Calculated properties

| formula | space group | theory | remark | mixing enthalpy with respect to I-42d ZnSiP2 and I-42d ZnSiAs2 [meV/atom] |
|---|---|---|---|---|
| Zn2Si2AsP3 | C2 | hybrid DFT (HSE06) | doubtful: it includes the strain energy of another functional's geometry | 4.248 |